orthorhombic LaCoAl4 in Pmma, orthorhombic (-2.4% axial strain in the [001] direction) was studied in PBEsol, where its longest distance from Co to its first shell of neighbours equals 2.565 Å and its mean transverse strain equals 0.514 %.
orthorhombic Co3NiSi8 in Cmmm, orthorhombic was studied in PBE, where its longest distance from Co to its first shell of neighbours equals 2.329 Å.
monoclinic Co3Ni2Si10 in C2/m, monoclinic (ε_biax = -4.5% in the (001) plane) was studied in PBEsol, where its longest distance from Co to its first shell of neighbours equals 2.300 Å and its strain normal to the (001) plane equals 4.577 %.
Within PBE, orthorhombic W2Co2CS in Pmn21, orthorhombic (+2% axial strain in the [010] direction) is found to have a longest distance from Co to its first shell of neighbours of 2.089 Å and a mean transverse strain of -1.494 %.
triclinic Y6CoBr10 in P-1, triclinic was studied in PBEsol, where its longest distance from Co to its first shell of neighbours equals 2.629 Å.
Within PBEsol, CoRuNi2Ge4 in Pm (+1.2% uniaxial strain along [010]) is found to have a longest distance from Co to its first shell of neighbours of 2.553 Å and a mean transverse strain of -0.425 %.
Within PBEsol, monoclinic Pd2PtCo3O6 in C2/m, monoclinic (ε_biax = -0.75% in the (010) plane) is found to have a longest distance from Co to its first shell of neighbours of 1.887 Å and a strain normal to the (010) plane of 0.702 %.
Within PBE, orthorhombic WFeCo2P2 in Pmc21, orthorhombic (ε_biax = -3% in the (001) plane) is found to have a longest distance from Co to its first shell of neighbours of 2.274 Å and a strain normal to the (001) plane of 3.429 %.